Computed values

## HfTiTc (Imma, orthorhombic)
r²SCAN results
theoretical band-gap energy: 0.00 eV

## (0001) Pt3Sb4Te2 surface (P31m, trigonal)
RPA, on RPBE's structures results
CO adsorption energy (RPA): -0.06 eV

## LiVP2Se6 (C2, monoclinic)
r²SCAN results
mean atomic volume: 23.9 Å3/atom

## Hf7Zr8WO32 (I-42m, tetragonal)
r²SCAN results
theoretical band-gap energy: 1.71 eV

## (112) YCuSb2 surface (P4/nmm, tetragonal)
r²SCAN results
CH4 adsorption energy ΔE_ads in the molecular state from r2SCAN: -0.24 eV

## (100) eta-Mo3Co3N surface
r²SCAN+rVV10 results
γ_surf: 3.29 J/m2

## Nb5Sn (P-3m1)
r²SCAN results
density ρ: 8.74 g/cm3
decomposition energy ΔE_d (compound minus competing phases): 38 meV atom⁻¹
cohesion energy: 6.02 eV atom⁻¹
density of states at the Fermi energy: 0.88 per eV per atom

## (211) GdFeB4 surface (Pbam, orthorhombic)
r²SCAN results
remark: on (211), with the saddle 0.22 eV below the gas
r2SCAN activation energy for NH3 dissociation from the gas phase: 0.00 eV

## LaNiAsO (P4/nmm)
r²SCAN results
E_form: -2.05 eV atom⁻¹

## LaGaSe2 (R-3m)
r²SCAN+rVV10 results
mean atomic volume: 29.1 Å3/atom

## La8Sc7CrO24 (P-1), (021) surface
r²SCAN results
γ_surf: 1.27 J/m2

## lithium iron(III) oxide (P4_12_12, tetragonal)
r²SCAN+U results
shear elastic modulus: 34 GPa
modulus of elasticity: 91 GPa